1. the reaction CH3CH2OH* → CH3CHOH* + H* on Rh(111) precovered with 1.9 (Cp) per nm², 1.57 nm² cell: rev-vdW-DF2 (remark: this method missed its lab check on clean surfaces' barriers; any barrier to entering the layer is left out) apparent activation energy relative to the gas-phase reactant -0.01 eV